DFT results

Formula	Symmetry	System	experimental value	Method	Remark	Result
trigonal ZnS	P3m1, no. 156	Ir_Zn center (site 1 of 8), 12.5% Ir doping	-	r²SCAN	-	length of lattice vector a 3.751 Å; lattice parameter c 25.24 Å; mean distance between the dopant and its 4 nearest neighbours 2.331 Å; lattice volume change on a per-atom basis -1.839 %
BaPtCu	P-6m2	Au substituting for Pt, 1 in 8	-	r²SCAN	-	length of lattice vector a 4.378 Å; lattice parameter c 4.501 Å; mean distance between the dopant and its 3 nearest neighbours 2.594 Å; lattice volume change on a per-atom basis 0.990 %
stannite Cu2HgSnSe4	-	Al_Sn center, 1/4 substitution	-	r²SCAN	-	length of lattice vector a 5.811 Å; lattice parameter c 11.48 Å; mean distance between the dopant and its 4 nearest neighbours 2.414 Å; lattice volume change on a per-atom basis -1.866 %
trigonal InAl5N5P	P3m1, no. 156	-	-	r²SCAN	-	length of lattice vector a 3.276 Å; lattice parameter c 16.31 Å
cubic MnAl	Pm-3m, no. 221	Sb_Al center, 1/16 substitution	-	GGA-PBEsol	-	length of lattice vector a 2.924 Å; mean distance between the dopant and its 8 nearest neighbours 2.554 Å; lattice volume change on a per-atom basis 1.102 %
B2 CoGa	Pm-3m, no. 221	Al_Co center, 1/16 substitution	-	r²SCAN	doubtful	length of lattice vector a 2.872 Å; mean distance between the dopant and its 8 nearest neighbours 2.591 Å; lattice volume change on a per-atom basis 3.015 %
tetragonal CdAs2	I4_122, no. 98	-	a = 7.95, c = 4.67 Å (powder, X-ray diffraction)	r²SCAN	-	length of lattice vector a 8.054 Å; lattice parameter c 4.705 Å
rocksalt SnTe	-	Pd_Sn center, 1/16 substitution	-	GGA-PBEsol	-	length of lattice vector a 6.226 Å; mean distance between the dopant and its 6 nearest neighbours 2.886 Å; lattice volume change on a per-atom basis -3.053 %
triclinic MgZnSe2	P1, no. 1	-	-	r²SCAN	-	length of lattice vector a 4.099 Å; lattice constant b 6.684 Å; lattice parameter c 10.92 Å
cubic ZnSe	-	Zr_Zn center, 1/16 substitution	-	r²SCAN	-	length of lattice vector a 5.708 Å; mean distance between the dopant and its 4 nearest neighbours 2.649 Å; lattice volume change on a per-atom basis 2.258 %
LaSbO4	C2/c	Sr substituting for La, 1 in 8	-	r²SCAN	-	length of lattice vector a 7.209 Å; lattice constant b 11.35 Å; lattice parameter c 5.109 Å; mean distance between the dopant and its 8 nearest neighbours 2.596 Å; lattice volume change on a per-atom basis 0.258 %
zincblende HgS	-	Te_Hg center, 1/16 substitution	-	r²SCAN	-	length of lattice vector a 5.959 Å; mean distance between the dopant and its 4 nearest neighbours 2.836 Å; lattice volume change on a per-atom basis 1.498 %